DFT results

formula	symmetry	system	experimental value	functional	remark	result
CoPt$_3$	Pm$\bar{3}$m	-	ordered moment = 1.64 μB (L1_2 ordered, for Co, bulk, chemically ordered, polarized neutron scattering)	GGA-PBEsol	-	density of electronic states g(E) within roughly 0.2 eV on either side of the Fermi level 1.352 states/eV per atom; ⟨v$_F$⟩ 3.366 10⁵ m/s; spin polarization ratio near the Fermi energy -41.21 %; max. atomic spin moment m$_s$ 2.017 Bohr magnetons
Ca$_3$CuN$_2$O	P4/mmm	+3% uniaxial strain parallel to [001]	-	r2SCAN+D3(BJ)	-	density of electronic states g(E) within roughly 0.2 eV on either side of the Fermi level 0.534 states/eV per atom; strain-induced change in total energy 8.552 meV atom⁻¹; uniaxial tensile stress (negative in compression) 5.946 GPa
V	P6$_3$/mmc	-	-	DFT-LDA	-	density of electronic states g(E) within roughly 0.2 eV on either side of the Fermi level 1.614 states/eV per atom; ⟨v$_F$⟩ 2.549 10⁵ m/s
LuGeTeO6	P312	on the lattice of LaGeTeO6	-	SOGGA11	doubtful: the average over energy may be far from the value at the Fermi level itself, and can even change the other way	density of electronic states g(E) within roughly 0.2 eV on either side of the Fermi level 0.532 states/eV per atom
Al$_4$CoPd$_3$Sr$_2$	P$\bar{4}$m2	-	-	PBEsol+SOC	-	density of electronic states g(E) within roughly 0.2 eV on either side of the Fermi level 0.590 states/eV per atom; max. atomic spin moment m$_s$ 0.466 Bohr magnetons; magnitude of the largest atomic orbital magnetic moment 0.027 Bohr magnetons
CaCdZnSi2	I-4m2	-	-	GGA-PBEsol	-	density of electronic states g(E) within roughly 0.2 eV on either side of the Fermi level 0.312 states/eV per atom
Se$_6$Ti$_2$Zr	C2/m	+2% isotropic strain within the (001) plane	-	MS0	-	density of electronic states g(E) within roughly 0.2 eV on either side of the Fermi level 0.070 states/eV per atom
BaIrIn2	Cmcm	-1% biaxial strain in the (001) plane	-	r2SCAN meta-GGA	-	density of electronic states g(E) within roughly 0.2 eV on either side of the Fermi level 0.468 states/eV per atom
AlPd$_2$Y	P6$_3$/mmc	-	-	r2SCAN+D3(BJ)	-	density of electronic states g(E) within roughly 0.2 eV on either side of the Fermi level 0.541 states/eV per atom
2H-NbSe$_2$	-	-	-	r2SCAN+D3(BJ)	doubtful: a label or description may not fit the structure that was computed	density of electronic states g(E) within roughly 0.2 eV on either side of the Fermi level 0.927 states/eV per atom; arithmetic mean of the Voigt and Reuss shear moduli 23.01 GPa; modulus of elasticity (Hill average) 59.25 GPa; energy relative to the 1T phase -25.28 meV atom⁻¹
Cu$_5$Mo	Cmmm	at the lattice parameters of MoNi$_5$	-	SOGGA	-	density of electronic states g(E) within roughly 0.2 eV on either side of the Fermi level 0.918 states/eV per atom
Co$_2$Mg$_2$Si	P4/mbm	at the lattice parameters of Mg$_2$Co$_2$Ge	-	DFT-LDA	-	density of electronic states g(E) within roughly 0.2 eV on either side of the Fermi level 0.765 states/eV per atom
Ti$_5$WZn$_2$	I4/mmm	-	-	GGA-PBEsol	-	density of electronic states g(E) within roughly 0.2 eV on either side of the Fermi level 1.392 states/eV per atom
NiPd$_3$Zn$_2$	P4/mmm	-	-	LDA (VWN)	-	density of electronic states g(E) within roughly 0.2 eV on either side of the Fermi level 0.725 states/eV per atom; spin polarization ratio near the Fermi energy -43.40 %; max. atomic spin moment m$_s$ 0.426 Bohr magnetons
Au$_3$In$_3$Ni$_3$Pd	P3m1	-	-	WC	-	density of electronic states g(E) within roughly 0.2 eV on either side of the Fermi level 0.522 states/eV per atom
ordered Cd$_{0.5}$Zn$_{0.5}$Pd	Fm$\bar{3}$m	-	-	HSE06 hybrid DFT	-	density of electronic states g(E) within roughly 0.2 eV on either side of the Fermi level 0.331 states/eV per atom; ⟨v$_F$⟩ 9.793 10⁵ m/s; elastic stiffness constant C$_{11}$ 113.7 GPa; elastic stiffness constant C$_{12}$ 134.4 GPa; elastic stiffness constant C$_{44}$ 52.75 GPa
C$_2$NTi$_3$	Immm	-	-	AM05	-	density of electronic states g(E) within roughly 0.2 eV on either side of the Fermi level 0.265 states/eV per atom
Sc$_4$Zn$_5$Zr	P4/mmm	-	-	r2SCAN meta-GGA	-	density of electronic states g(E) within roughly 0.2 eV on either side of the Fermi level 0.769 states/eV per atom; arithmetic mean of the Voigt and Reuss shear moduli 50.03 GPa; modulus of elasticity (Hill average) 126.1 GPa; elastic stiffness constant C$_{11}$ 123.4 GPa; elastic stiffness constant C$_{12}$ 70.65 GPa; elastic stiffness constant C$_{13}$ 69.40 GPa
MnPt7Si2	I4/mmm	-1% uniaxial strain along [001]	-	SOGGA	-	density of electronic states g(E) within roughly 0.2 eV on either side of the Fermi level 0.444 states/eV per atom; spin polarization ratio near the Fermi energy 10.56 %; max. atomic spin moment m$_s$ 3.751 Bohr magnetons
VAu	P4/mmm	+3% uniaxial strain along [001]	-	AM05	-	density of electronic states g(E) within roughly 0.2 eV on either side of the Fermi level 1.207 states/eV per atom; ⟨v$_F$⟩ 3.488 10⁵ m/s
Au	Cmcm	-	Au (Fm-3m): Young's modulus = 77 GPa (298 K, commercially pure), Poisson's ratio = 0.44 (annealed), longitudinal speed of sound = 3.291 km/s (298 K, quasi-isotropic); Au (fcc, Fm-3m): shear modulus = 27 GPa	r2SCAN meta-GGA	-	density of electronic states g(E) within roughly 0.2 eV on either side of the Fermi level 0.278 states/eV per atom; ⟨v$_F$⟩ 13.65 10⁵ m/s; arithmetic mean of the Voigt and Reuss shear moduli 22.02 GPa; modulus of elasticity (Hill average) 62.99 GPa; polycrystalline Poisson's ratio ν (Hill average) 0.430; aggregate compressional wave velocity V$_P$ 3.108 km s⁻¹
BaRuPF	P4/nmm	-	-	WC	-	density of electronic states g(E) within roughly 0.2 eV on either side of the Fermi level 0.300 states/eV per atom
Ag$_4$Sn	C2/m	+3.6% isotropic strain within the (100) plane	-	GGA-PBEsol	-	density of electronic states g(E) within roughly 0.2 eV on either side of the Fermi level 0.262 states/eV per atom; mean in-plane stress σ$_∥$ (positive = tensile) 1.685 GPa
AuPt$_4$Zr$_5$	P4/mmm	-	-	GGA-PBEsol	-	density of electronic states g(E) within roughly 0.2 eV on either side of the Fermi level 0.891 states/eV per atom